First-principles data

monoclinic GaBeB₃O₇ (C2/m) | HSE06 | net magnetic moment μ: 0.00 Bohr magnetons per atom
In4Sn3Ta3S20 (Pm) | r2SCAN (remark: the magnetic order is undecided) | net magnetic moment μ: 0.03 Bohr magnetons per atom
LaVO4 (I41/a) | HSE06 | net magnetic moment μ: 0.00 Bohr magnetons per atom
Ga2Se5 (C2/m) | vdW-DF-cx | net magnetic moment μ: 0.00 Bohr magnetons per atom
rhombohedral Ir₂Si₃S₃ (R-3) | r2SCAN | net magnetic moment μ: 0.00 Bohr magnetons per atom
orthorhombic Ir₃TlO₆ (Cmcm) | r2SCAN | net magnetic moment μ: 0.06 Bohr magnetons per atom
Ni2ZrSn (Fm-3m) | r2SCAN | net magnetic moment μ: 0.00 Bohr magnetons per atom
NaPaSb2 (R-3m) | r2SCAN+rVV10 | net magnetic moment μ: 0.00 Bohr magnetons per atom
trigonal Bi₄AgS₇ (P-3m1) | r2SCAN+rVV10 | net magnetic moment μ: 0.00 Bohr magnetons per atom
trigonal RaRuS₂O₈ (P-3) | HSE06 | net magnetic moment μ: 0.00 Bohr magnetons per atom
CaMg3Ni2H8 (C2/c) | r2SCAN | net magnetic moment μ: 0.00 Bohr magnetons per atom
tetragonal Be₄CaBaN₄ (P4/nbm) | r2SCAN | net magnetic moment μ: 0.00 Bohr magnetons per atom
trigonal Sc₈TlSe₃S₉ (P-3m1) | r2SCAN | net magnetic moment μ: 0.00 Bohr magnetons per atom
Pt4Ag4Ga (C2/m) | revTPSS | net magnetic moment μ: 0.00 Bohr magnetons per atom
YMgF5 (C2/c) | PBEsol | net magnetic moment μ: 0.00 Bohr magnetons per atom
tetragonal Ga₃Rh₄Nb (P4/mmm) | r2SCAN | net magnetic moment μ: 0.00 Bohr magnetons per atom
ZnAl2Te4 (Ama2) | HSE06 | net magnetic moment μ: 0.00 Bohr magnetons per atom
orthorhombic SnRu₂Sc₄Ba (Cmcm) | r2SCAN+rVV10 | net magnetic moment μ: 0.00 Bohr magnetons per atom
monoclinic Ta₄Zn₂AcBa₅O₁₈ (P2/m) | r2SCAN | net magnetic moment μ: 0.00 Bohr magnetons per atom
tetragonal MoTiTe (P4/nmm) | rev-vdW-DF2 | net magnetic moment μ: 0.00 Bohr magnetons per atom
trigonal Pt₂Pd₄AsTe₁₁ (P-3m1) | r2SCAN | net magnetic moment μ: 0.00 Bohr magnetons per atom
BiSc2SbO6 (R3) | r2SCAN | net magnetic moment μ: 0.00 Bohr magnetons per atom
orthorhombic NbCa₂O₄ (Pbca) | r2SCAN | net magnetic moment μ: 0.00 Bohr magnetons per atom
orthorhombic ReInN₂ (Imma) | r2SCAN | net magnetic moment μ: 0.00 Bohr magnetons per atom
triclinic Al₁₉Ga₂NiLaNa₂O₃₅ (P-1) | r2SCAN | net magnetic moment μ: 0.00 Bohr magnetons per atom
monoclinic Ga₅Bi₃O₁₂ (P2) | r2SCAN | net magnetic moment μ: 0.00 Bohr magnetons per atom
Tc6Ni3Pd5 (P-6) | r2SCAN | net magnetic moment μ: 0.00 Bohr magnetons per atom
monoclinic In₄Pt₆TaHf₅Sb₂ (C2) | r2SCAN | net magnetic moment μ: 0.00 Bohr magnetons per atom
hexagonal Sc₂ZnSe₄ (P6₃mc) | r2SCAN | net magnetic moment μ: 0.00 Bohr magnetons per atom
rhombohedral TaSc₂C₂Br (R-3m) | r2SCAN | net magnetic moment μ: 0.00 Bohr magnetons per atom
Y3Pd12Bi (P4/mmm) | r2SCAN | net magnetic moment μ: 0.00 Bohr magnetons per atom
rhombohedral NdB₃C₃ (R-3c) | r2SCAN (remark: 4f moments left out) | net magnetic moment μ: 0.00 Bohr magnetons per atom